| Crystal | System | Method | Remark | ΔG‡ at 25 °C (maximum rise in G from the reactants or any prior minimum) [kJ mol⁻¹] | log10 of the Eyring rate constant per bond (s⁻¹) at 25 °C and 1 M etchant |
|---|---|---|---|---|---|
| the aqueous cleavage of the Ta-O bond of TaO(OH)2-OTaO(OH)2 (a cluster model of Ta2O5) by H3PO4 | no further explicit waters, etchant at 1 mol/L, a path on which the metal first binds the new group | r²SCAN-D4/SMD//B3LYP-D4 | this method missed its lab check; the metal has fewer neighbors than in many solids, so may react far more easily than its film; the metal may hold too few waters; ωB97M-V's barriers on metals are below measured ones; forms with a further bridge, which can be much lower, were left out | 61.6 | 2.0 |
| oxidation of the Si-Si bond in the silicon cluster model Si(OH)3-SiH2F by H2O2 in aqueous solution | 3 extra explicit H2O, [etchant] = 1 M, multistep oxidation pathway | r²SCAN-D4/SMD//B3LYP-D4 | this method missed its lab check | 29.7 | 7.6 |